Relaxed structures from a DFT study of C on O's site next to La on Zr's site in HfZrO4 (Pc); polar orthorhombic phase, Hf and Zr in alternate (001) planes, at a 3-fold site of O

They can include metastable forms, forms that only their symmetry keeps from distorting, and reference structures, such as a clean host or a free molecule. Many lattices were held, and may come from another functional. Learned potentials proposed many of the starting structures, and made any amorphous part.

A supercell with the defect (1 C, 16 Hf, 1 La, 63 O and 15 Zr atoms, net moment 1 μB), relaxed in r2SCAN:
96
Lattice="10.5309 0 -0.0159 -0.0154 5.0511 10.1562 5.2654 -10.1022 -0.008" pbc="T T T"
Hf 10.712 -8.964 -0.015
Hf 8.08 -6.289 0.018
Hf 13.35 -6.223 -0.018
Hf 5.467 -3.951 0.019
Hf 10.739 -3.908 -0.009
Hf 2.812 -1.179 0.006
Hf 8.096 -1.109 0.02
O 11.948 -5.246 1.238
O 6.698 -5.269 1.292
O 4.053 -4.874 1.263
O 9.314 -4.859 1.265
O 1.387 -0.203 1.257
O 6.678 -0.213 1.289
O 4.042 0.185 1.256
O 9.32 0.192 1.256
O 11.19 -7.969 1.833
O 5.931 -7.937 1.795
O 8.583 -7.223 1.844
O 13.844 -7.211 1.809
O 11.194 -2.879 1.778
O 8.598 -2.157 1.807
O 5.935 -2.944 1.874
O 3.262 -2.133 1.889
Zr 5.117 -6.23 2.545
Zr 10.368 -6.219 2.514
Zr 7.751 -3.863 2.536
Zr 12.994 -3.858 2.528
Zr 5.092 -1.224 2.505
Zr 10.372 -1.183 2.543
Zr 2.434 1.175 2.514
Zr 7.729 1.194 2.538
O 6.489 -5.221 3.828
O 11.746 -5.23 3.773
O 3.864 -4.833 3.801
O 9.133 -4.849 3.782
O 1.211 -0.185 3.816
O 6.504 -0.249 3.824
O 3.81 0.167 3.762
O 9.115 0.208 3.827
O 7.147 -7.9 4.321
O 12.395 -7.883 4.308
O 15.064 -7.231 4.346
O 12.404 -2.849 4.33
O 9.801 -7.182 4.374
O 7.209 -2.848 4.384
O 4.534 -2.177 4.366
O 9.789 -2.153 4.394
Hf 5.344 1.154 4.863
Hf 13.339 -6.192 4.993
Hf 8.04 -6.193 5.052
Hf 10.689 -3.889 5.07
Hf 5.458 -3.833 5.072
Hf 2.791 -1.181 5.063
Hf 8.105 -1.162 5.099
Hf 10.694 1.174 5.057
O 12.045 -5.125 6.232
O 6.667 -5.224 6.343
O 9.231 -4.786 6.27
O 14.622 -4.818 6.313
O 11.931 -0.206 6.313
O 4.027 0.14 6.266
O 6.644 0.115 6.417
O 9.341 0.197 6.367
O 3.198 2.799 6.795
O 8.504 2.994 6.845
O 11.202 -2.908 6.898
O 5.992 -2.792 6.859
O 3.311 -2.148 6.907
O 8.549 -2.108 6.922
C 6.14 1.389 6.869
O 11.142 2.148 6.872
Zr 15.652 -6.195 7.551
Zr 7.785 -3.894 7.61
Zr 13.034 -3.853 7.608
Zr 10.388 -1.219 7.615
Zr 5.094 -1.148 7.645
Zr 2.432 1.153 7.593
La 5.254 3.636 7.583
Zr 8.068 1.347 7.893
O 6.485 -5.267 8.877
O 11.887 -5.174 8.945
O 9.115 -4.884 8.909
O 14.453 -4.87 8.879
O 6.577 -0.266 8.945
O 11.774 -0.211 8.881
O 3.862 0.198 8.88
O 9.219 0.068 8.981
O 9.636 2.693 9.255
O 9.797 -2.255 9.438
O 4.542 -2.184 9.433
O 1.845 2.2 9.422
O 7.184 -2.924 9.476
O 12.439 -2.833 9.451
O 7.107 2.253 9.529
O 4.469 2.778 9.671
Hf 5.444 -3.884 10.134

A supercell with the defect (1 C, 16 Hf, 1 La, 63 O and 15 Zr atoms, net moment 1 μB), relaxed in HSE06:
96
Lattice="10.5309 0 -0.0159 -0.0154 5.0511 10.1562 5.2654 -10.1022 -0.008" pbc="T T T"
Hf 10.71 -8.953 -0.002
Hf 8.073 -6.29 0.024
Hf 13.349 -6.226 -0.008
Hf 5.465 -3.943 0.031
Hf 10.736 -3.905 -0.002
Hf 2.812 -1.187 0.017
Hf 8.09 -1.107 0.031
O 11.959 -5.229 1.245
O 6.71 -5.255 1.305
O 4.067 -4.886 1.269
O 9.325 -4.869 1.272
O 1.402 -0.188 1.266
O 6.692 -0.196 1.302
O 4.058 0.17 1.265
O 9.332 0.181 1.262
O 5.947 -7.919 1.78
O 11.206 -7.947 1.816
O 8.596 -7.241 1.823
O 13.856 -7.226 1.796
O 11.206 -2.861 1.765
O 8.61 -2.171 1.795
O 5.949 -2.923 1.859
O 3.276 -2.15 1.88
Zr 10.362 -6.217 2.522
Zr 7.748 -3.859 2.546
Zr 12.989 -3.853 2.539
Zr 5.091 -1.224 2.519
Zr 10.369 -1.182 2.547
Zr 2.434 1.179 2.525
Zr 5.116 -6.232 2.554
Zr 7.726 1.203 2.551
O 6.474 -5.21 3.835
O 11.731 -5.22 3.779
O 9.116 -4.861 3.785
O 3.848 -4.848 3.801
O 1.197 -0.175 3.819
O 6.487 -0.234 3.832
O 3.798 0.159 3.769
O 9.102 0.196 3.828
O 7.135 -7.888 4.302
O 12.382 -7.872 4.295
O 9.787 -7.196 4.349
O 15.052 -7.246 4.326
O 12.396 -2.842 4.318
O 7.2 -2.837 4.367
O 4.526 -2.19 4.352
O 9.779 -2.165 4.376
Hf 5.334 1.157 4.875
Hf 13.339 -6.198 5.002
Hf 8.038 -6.198 5.061
Hf 10.689 -3.887 5.082
Hf 5.458 -3.827 5.085
Hf 2.792 -1.187 5.076
Hf 8.112 -1.172 5.101
Hf 10.694 1.178 5.065
O 12.054 -5.124 6.244
O 9.24 -4.799 6.276
O 14.635 -4.829 6.319
O 11.947 -0.193 6.321
O 4.043 0.119 6.272
O 6.679 -5.214 6.354
O 6.653 0.135 6.433
O 9.357 0.183 6.372
O 6.006 -2.774 6.846
O 3.218 2.774 6.774
O 8.529 2.977 6.831
O 11.217 -2.892 6.883
O 3.325 -2.169 6.894
O 8.568 -2.127 6.904
C 6.156 1.402 6.863
O 11.159 2.167 6.856
Zr 15.651 -6.196 7.56
Zr 7.787 -3.894 7.62
Zr 13.033 -3.85 7.62
Zr 10.387 -1.223 7.624
Zr 2.432 1.158 7.604
La 5.251 3.639 7.599
Zr 5.091 -1.152 7.655
Zr 8.068 1.358 7.903
O 6.473 -5.255 8.882
O 9.1 -4.894 8.918
O 14.441 -4.882 8.883
O 11.759 -0.198 8.885
O 3.848 0.182 8.881
O 11.876 -5.159 8.957
O 6.56 -0.252 8.957
O 9.204 0.061 8.982
O 9.623 2.679 9.238
O 12.428 -2.816 9.43
O 9.785 -2.266 9.419
O 4.531 -2.197 9.417
O 1.831 2.211 9.405
O 7.173 -2.91 9.455
O 7.095 2.273 9.511
O 4.45 2.76 9.652
Hf 5.445 -3.88 10.142

A supercell with the defect (1 C, 16 Hf, 1 La, 63 O and 15 Zr atoms, net moment 1 μB), relaxed in PBEsol:
96
Lattice="10.5309 0 -0.0159 -0.0154 5.0511 10.1562 5.2654 -10.1022 -0.008" pbc="T T T"
Hf 10.712 -8.964 -0.015
Hf 8.081 -6.293 0.018
Hf 13.348 -6.226 -0.017
Hf 5.466 -3.954 0.013
Hf 10.74 -3.909 -0.011
Hf 2.813 -1.179 0.007
Hf 8.096 -1.105 0.023
O 11.947 -5.244 1.246
O 6.697 -5.269 1.299
O 4.052 -4.874 1.271
O 9.313 -4.86 1.271
O 1.386 -0.202 1.265
O 6.678 -0.211 1.299
O 4.043 0.183 1.265
O 9.321 0.192 1.264
O 11.197 -7.963 1.826
O 5.937 -7.932 1.788
O 8.589 -7.23 1.839
O 13.849 -7.217 1.807
O 11.199 -2.874 1.772
O 8.605 -2.161 1.805
O 5.937 -2.939 1.868
O 3.267 -2.138 1.885
Zr 5.114 -6.228 2.543
Zr 10.365 -6.218 2.512
Zr 7.745 -3.864 2.533
Zr 12.992 -3.859 2.527
Zr 5.09 -1.223 2.51
Zr 10.371 -1.182 2.541
Zr 2.429 1.174 2.517
Zr 7.726 1.192 2.54
O 6.486 -5.221 3.83
O 11.744 -5.231 3.777
O 3.863 -4.832 3.803
O 9.13 -4.848 3.785
O 1.209 -0.186 3.822
O 6.502 -0.249 3.833
O 3.806 0.168 3.768
O 9.114 0.208 3.83
O 7.146 -7.9 4.313
O 12.393 -7.885 4.304
O 15.064 -7.23 4.339
O 12.405 -2.853 4.324
O 9.8 -7.18 4.362
O 7.209 -2.851 4.375
O 4.533 -2.176 4.36
O 9.79 -2.152 4.387
Hf 5.342 1.16 4.867
Hf 8.041 -6.192 5.05
Hf 13.338 -6.193 4.991
Hf 10.69 -3.892 5.071
Hf 5.459 -3.832 5.07
Hf 2.792 -1.183 5.065
Hf 8.111 -1.166 5.097
Hf 10.694 1.175 5.057
O 12.043 -5.13 6.241
O 6.667 -5.222 6.35
O 9.232 -4.791 6.279
O 14.621 -4.818 6.319
O 11.935 -0.202 6.322
O 4.034 0.136 6.274
O 6.653 0.143 6.433
O 9.346 0.194 6.374
O 3.208 2.789 6.783
O 8.513 2.986 6.835
O 11.21 -2.903 6.891
O 6 -2.782 6.852
O 3.317 -2.154 6.904
O 8.557 -2.116 6.916
C 6.136 1.394 6.883
O 11.151 2.155 6.868
Zr 15.647 -6.194 7.547
Zr 7.782 -3.896 7.608
Zr 13.03 -3.854 7.607
Zr 10.387 -1.216 7.612
Zr 5.09 -1.144 7.648
Zr 2.431 1.156 7.596
La 5.248 3.635 7.588
Zr 8.071 1.36 7.91
O 6.481 -5.269 8.88
O 11.883 -5.176 8.949
O 9.112 -4.886 8.912
O 14.45 -4.873 8.881
O 6.577 -0.269 8.949
O 11.77 -0.212 8.886
O 3.853 0.193 8.887
O 9.218 0.065 8.985
O 9.623 2.684 9.238
O 12.438 -2.836 9.441
O 9.796 -2.257 9.428
O 4.541 -2.184 9.426
O 1.84 2.2 9.414
O 7.184 -2.928 9.466
O 7.105 2.255 9.537
O 4.46 2.772 9.658
Hf 5.445 -3.885 10.132

A supercell with the defect (1 C, 16 Hf, 1 La, 63 O and 15 Zr atoms, net moment 1 μB), relaxed in RPBE:
96
Lattice="10.5309 0 -0.0159 -0.0154 5.0511 10.1562 5.2654 -10.1022 -0.008" pbc="T T T"
Hf 8.084 -6.292 0.012
Hf 5.467 -3.957 0.001
Hf 8.101 -1.111 0.01
O 11.933 -5.261 1.236
O 6.68 -5.283 1.283
O 4.035 -4.86 1.259
O 9.299 -4.848 1.259
O 1.372 -0.22 1.25
O 6.663 -0.227 1.283
O 4.025 0.198 1.25
O 9.306 0.205 1.253
O 5.918 -7.95 1.816
O 13.832 -7.2 1.831
O 11.184 -2.89 1.796
O 8.588 -2.145 1.83
O 11.175 -7.984 1.858
O 8.571 -7.21 1.871
O 5.92 -2.959 1.896
O 3.252 -2.123 1.903
Zr 5.11 -6.224 2.533
Zr 10.365 -6.216 2.503
Zr 7.745 -3.868 2.521
Zr 12.991 -3.861 2.514
Zr 5.09 -1.223 2.495
Zr 10.368 -1.178 2.533
Zr 2.431 1.168 2.502
Zr 7.723 1.189 2.527
O 6.498 -5.238 3.814
O 11.757 -5.244 3.762
O 3.875 -4.816 3.792
O 9.142 -4.833 3.772
O 6.515 -0.266 3.82
O 1.22 -0.199 3.806
O 3.818 0.179 3.751
O 9.124 0.223 3.817
O 7.172 -7.926 4.339
O 12.417 -7.904 4.323
O 12.423 -2.871 4.343
O 9.829 -7.153 4.402
O 15.087 -7.207 4.365
O 7.227 -2.87 4.396
O 4.553 -2.154 4.381
O 9.81 -2.132 4.408
Hf 5.349 1.162 4.856
Hf 8.041 -6.194 5.043
Hf 13.338 -6.191 4.984
Hf 10.695 1.174 5.048
Hf 10.688 -3.893 5.061
Hf 5.459 -3.836 5.059
Hf 2.79 -1.181 5.052
Hf 8.107 -1.163 5.09
O 12.03 -5.136 6.229
O 6.654 -5.233 6.336
O 9.222 -4.779 6.269
O 14.607 -4.807 6.309
O 11.914 -0.219 6.309
O 4.012 0.158 6.264
O 6.632 0.12 6.419
O 9.322 0.208 6.363
O 3.184 2.817 6.821
O 11.19 -2.921 6.919
O 5.983 -2.8 6.875
O 3.298 -2.136 6.929
O 8.535 -2.098 6.94
C 6.108 1.386 6.887
O 11.129 2.135 6.893
O 8.48 3.004 6.864
Zr 15.646 -6.194 7.541
Zr 7.782 -3.901 7.598
Zr 13.03 -3.86 7.597
Zr 10.384 -1.217 7.602
Zr 5.088 -1.146 7.635
Zr 2.432 1.148 7.58
La 5.251 3.626 7.561
Zr 8.055 1.337 7.877
O 6.493 -5.284 8.865
O 11.89 -5.201 8.926
O 9.13 -4.877 8.89
O 14.46 -4.853 8.868
O 6.589 -0.288 8.927
O 11.782 -0.229 8.872
O 3.867 0.214 8.873
O 9.226 0.08 8.971
O 9.664 2.722 9.273
O 4.563 -2.16 9.449
O 1.873 2.176 9.436
O 7.207 -2.951 9.494
O 12.461 -2.866 9.473
O 9.82 -2.237 9.455
O 7.14 2.217 9.556
O 4.504 2.807 9.682
Hf 5.444 -3.885 10.126
Hf 10.697 -3.923 10.127
Hf 13.332 -1.174 10.13
Hf 10.727 1.146 10.138
Hf 2.801 3.873 10.149
